First-principles data

At the r²SCAN level, orthorhombic Ag1 Ca1 Ga1 Sr1 in Amm2 shows an elastic constant C11 of 45.3 GPa, an elastic constant C12 of 31.1 GPa, an elastic constant C13 of 34.2 GPa, an elastic constant C22 of 35.3 GPa, an elastic constant C23 of 23.9 GPa and an elastic constant C33 of 38.7 GPa.
At the r²SCAN level, tetragonal Cr1 Pt1 Rh1 in I4mm shows an average Bader volume of Cr of 9.7 Å^3, an average Bader volume of Rh of 15.2 Å^3 and an average Bader volume of Pt of 17.0 Å^3.
According to r²SCAN+rVV10, cubic Ba6 S8 Zr1 in Fm-3m has an average Bader volume of Ba of 28.1 Å^3, an average Bader volume of Zr of 13.1 Å^3 and an average Bader volume of S of 36.0 Å^3.
At the r²SCAN+rVV10 shifted to the HSE06 gap level, Ba2PH in P21/c shows a long-wavelength refractive index of 2.58, an ε_inf of 6.65, a 589 nm refractive index of 3.16, a long-wavelength birefringence of 0.080, a double refraction for 589 nm light of 0.268 and an E_onset (direct absorption, α = 1/μm) of 1.90 eV.
At the r²SCAN level, tetragonal Ag4 Au1 Ga3 in I4/mmm shows an interband contribution to ε2 at 0.5 eV of 48, an interband contribution to ε2 at 0.75 eV of 59, an interband contribution to ε2 at 1 eV of 48, an interband contribution to ε2 at 1.25 eV of 33, an interband contribution to ε2 at 1.5 eV of 26 and an interband contribution to ε2 at 2 eV of 13.
According to r²SCAN, rhombohedral Au1 Ga4 Pd3 in R3 has a shear modulus G of 55.1 GPa, a Young's modulus (Y) of 146 GPa, a Poisson ratio of 0.32, a density ρ of 10.8 g/cm³, a B of 138 GPa and a universal anisotropic index of 0.06.
At the r²SCAN level, tetragonal Ca2 Ge3 Ni4 Zn1 in P-4m2 shows a reflectivity at 450 nm of 50 %, a reflectivity at 550 nm of 55 %, a reflectivity at 633 nm of 63 % and a reflectivity at 650 nm of 63 %.
At the r²SCAN level, tetragonal Nb1 O6 Ru1 Sr2 in I4/m shows a magnitude of the Ru quadrupole coupling constant of 56.0 MHz, a highest Ru NQR frequency of 16.8 MHz, an electric field gradient Vzz at Nb of 0.04 ×10²¹ V/m², an EFG asymmetry (Nb) of 0.00, a magnitude of the Nb quadrupole coupling constant of 0.312 MHz and a highest Nb NQR frequency of 0.052 MHz.
At the r²SCAN level, Zn3WN4 in Pmn21 shows a B/G of 2.43, a longitudinal speed of sound of 5.81 km/s, a transverse speed of sound of 2.99 km/s, an average sound velocity of 3.35 km/s, a Debye temperature θD of 434 K and an amorphous limit of the lattice thermal conductivity of 1.2 W/m·K.
At the r²SCAN level, Nb2V3Si in R-3m shows a Fermi-level density of states of 0.83 per eV per atom.
According to r²SCAN+rVV10 shifted to the HSE06 gap, monoclinic Cl1 Hf1 S2 Tl1 in P2_1/m has a n (λ = 589 nm, E nearly ⊥ ab) of 2.55, a refractive index at 589 nm in a direction 6° from the a axis of 2.75 and a refractive index nb at 589 nm of 2.91.
According to r²SCAN, Ca2Al5 in C2/m has a Fermi-level density of states of 0.30 per eV per atom.